First-principles data

LaNiAs2 in #119; DFT-r2SCAN; V/N 20.5 Å3/atom
Ta2MnFe3 in #194; DFT-PBEsol; V/N 12.5 Å3/atom